Calculations on C6CoW5 (space group P-62m) with r2SCAN yield an E_f of 0.09 eV atom⁻¹.

With r2SCAN, we obtain for BaBeO4Ti (space group P-3) an atomic volume of 14.1 Å³ per atom.